Formula	Space group	Theory	V/N [Å^3/atom]
V3Te2Se	Pbcm	r2SCAN+rVV10	21.1